{"formula": "Ge2BiInTe5", "sg": "Cm", "xc": "B1WC", "calculated direct gap Eg,dir [eV]": 1.107}
{"formula": "cubic Au2As", "sg": "Fm-3m, #225", "xc": "MACE-MPA-0 (machine-learned potential)", "lowest optical phonon frequency at Γ (imaginary shown as negative) [cm⁻¹]": 64.26}